[PBEsol] YTi₃B₈ (P6/mmm, No. 191): bulk modulus B_0 = 234 GPa
[GFN1-xTB (tight binding)] SnGe₆Si (P3m1, No. 156): lowest ω_opt(Γ) (< 0 if imaginary) = 32.21 cm^-1
[AM05] Co₄RuWSi₄ (Cmmm, No. 65): atomic volume = 12.1 A^3/atom
[HSE12] AgNi2In (P63/mmc), on the lattice of MgNi2In: calculated energy gap = 0.00 eV